Calculated properties

Within r2SCAN molecular dynamics, one impact of a neutral 50 eV Ar atom on single-layer WSe₂ nanosheet (incident along the surface normal, impact point 0.1 Å from the centre of the widest gap among the topmost atoms, path 1.81 Å from one top Se and 1.94 Å from another top Se, substrate at 0 K) (remark: one trajectory, not a mean) is found to have a closest approach of the projectile to any Se atom of 1.91 Å, a closest approach of the projectile to any W atom of 1.91 Å, a greatest recoil energy of any of the slab's Se atoms of 2.53 eV and a greatest recoil energy of any of the slab's W atoms of 1.58 eV.